At the DFT-HSE06 level, Li2CuTaS4 (#111) shows a calculated minimum direct band gap of 3.66 eV.

At the r2SCAN with the coupling to phonons level, ScMoC2 (#194) shows a r2SCAN Sommerfeld coefficient of 27.51 mJ/(mol K²).